GGA-PBEsol gives LiMg2Ag (Fm-3m) a DOS near E$_F$ (about ±0.2 eV) of 0.337 states/eV per atom and an average band velocity magnitude at E$_F$ of 10.59 10⁵ m/s. GGA-PBE predicts that BaZnAsF (P4/nmm) has a calculated largest spacing between adjacent energy levels near the Fermi level of 0.265 eV and a calculated electronic gap between occupied and empty levels of 0.265 eV. r²SCAN+D4 predicts that Sb4As3Br3 (P-1) has a DOS near E$_F$ (about ±0.4 eV) of 0.167 states/eV per atom. MS2 predicts that Pt$_3$Ni$_4$Ge$_3$Si (P3m1) has a DOS near E$_F$ (about ±0.4 eV) of 0.420 states/eV per atom. PBE+D3(BJ) predicts that Pt$_4$SeS$_7$ (P3m1) (remark: doubtful) has an elastic stiffness coefficient c$_{44}$ of 46.59 GPa and a Poisson's ratio ν$_H$ in the Hill approximation of 0.193. GGA-PBEsol gives carbon on the nitrogen site in In$_3$NAs$_2$ (P3m1) (site fraction 1/4) a DOS near E$_F$ (about ±0.4 eV) of 0.154 states/eV per atom. GGA-PBEsol predicts that neutral interstitial nickel in CdI2-type NiTe$_2$ (supercell of 27 atoms) has a largest displacement magnitude among host-lattice atoms of 0.048 Å. r²SCAN+rVV10 predicts that a (100)-oriented surface of Cu$_2$As (P4/nmm) (3.7 Å thick) has a DOS near E$_F$ (about ±0.2 eV) of 0.765 states/eV per atom. GGA-PBEsol predicts that a (001)-oriented surface of Re$_2$SiGe (P2$_1$) (9.7 Å thick) has a surface formation energy of 2.4 J/m2. rev-vdW-DF2 predicts that a two-dimensional crystal of Sn$_2$SSe$_3$ (Pc) (1L) (remark: doubtful) has an IP of 6.2 eV. GGA-PBEsol predicts that a (001)-oriented surface of HfTa$_2$C$_3$ (I4/mmm) (6.7 Å thick) has a surface formation energy of 1.9 J/m2. GGA-PBE predicts that a (11$\bar{2}$0)-oriented surface of In$_5$NAs$_4$ (R3m) (8.5 Å thick) has an average distance from each atom to its closest neighbor of 2.502 Å, a geometric slab thickness excluding atomic radii of 7.267 Å and a minimum distance between any two atoms of 2.109 Å.